First-principles data

Formula  Case  Method  Valence band maximum below the vacuum level [eV]
PdSnSe$_4$  2D slab  DFT (r2SCAN)  5.93